Calculated properties

When vacancy-mediated migration of tantalum in hexagonal Hf (P6₃/mmc) (replacing hafnium, with a hafnium-site vacancy as its partner) is calculated with r²SCAN, the magnetic moment of Ta in the lowest-energy state is 0 Bohr magnetons, the relaxation volume in the lowest-energy state is -12.9 Å³ and the d_min(Ta-Hf) in the lowest-energy configuration is 3.07 Å.